r²SCAN predicts that orthorhombic CaSi2S5 [Cmce, No. 64] has a D_calc of 2.14 g/cm³, a formation energy ΔE_cp relative to the most competing phases of 26 meV atom⁻¹ and an E_coh of 4.45 eV atom⁻¹.
r²SCAN predicts that rhombohedral Ti3Mo2Ru2 [R-3m, No. 166] has a D_calc of 8.49 g/cm³, an E_coh of 5.93 eV atom⁻¹ and a density of states at the Fermi energy of 0.351 per eV per atom.
r²SCAN gives KNaLaNbO5 [P4/nmm] a D_calc of 4.48 g/cm³ and an E_coh of 5.87 eV atom⁻¹.
r²SCAN predicts that Li21Pd16H21 [I4/mmm] has a D_calc of 5.51 g/cm³, a formation energy ΔE_cp relative to the most competing phases of 13 meV atom⁻¹, an E_coh of 2.97 eV atom⁻¹ and a density of states at the Fermi energy of 0.14 per eV per atom.
r²SCAN+rVV10 gives triclinic K6YZr4Se10 [P-1, No. 2] a D_calc of 4.26 g/cm³, a formation energy ΔE_cp relative to the most competing phases of 126 meV atom⁻¹ and an E_coh of 4.41 eV atom⁻¹.
r²SCAN+rVV10 predicts that Cd3AsCl3 [Pm] has a D_calc of 4.21 g/cm³, a formation energy ΔE_cp relative to the most competing phases of 71 meV atom⁻¹ and an E_coh of 2.47 eV atom⁻¹.
r²SCAN gives cubic ScCoSb [F-43m, No. 216] a D_calc of 6.60 g/cm³, an E_coh of 4.38 eV atom⁻¹ and a density of states at the Fermi energy of 1.054 per eV per atom.
r²SCAN+rVV10 predicts that rhombohedral Cs7Sc15S18 [R-3, No. 148] has a D_calc of 2.81 g/cm³, a formation energy ΔE_cp relative to the most competing phases of 59 meV atom⁻¹, an E_coh of 4.96 eV atom⁻¹ and a density of states at the Fermi energy of 0.46 per eV per atom.
r²SCAN predicts that MnSc3Zr4N8 [C222] has a D_calc of 5.94 g/cm³, a formation energy ΔE_cp relative to the most competing phases of 14 meV atom⁻¹, an E_coh of 6.66 eV atom⁻¹ and a density of states at the Fermi energy of 0.22 per eV per atom.
r²SCAN gives monoclinic MnTa15O41 [C2, No. 5] a D_calc of 7.20 g/cm³, a formation energy ΔE_cp relative to the most competing phases of 22 meV atom⁻¹ and an E_coh of 7.12 eV atom⁻¹.
r²SCAN predicts that orthorhombic Sc7Pd39BeSn8Si [Imm2, No. 44] has a D_calc of 9.55 g/cm³, a formation energy ΔE_cp relative to the most competing phases of 49 meV atom⁻¹, an E_coh of 4.64 eV atom⁻¹ and a density of states at the Fermi energy of 0.22 per eV per atom.
r²SCAN+U gives monoclinic Ge2VO6 [C2/c, No. 15] a D_calc of 4.28 g/cm³ and a formation energy ΔE_cp relative to the most competing phases of 97 meV atom⁻¹.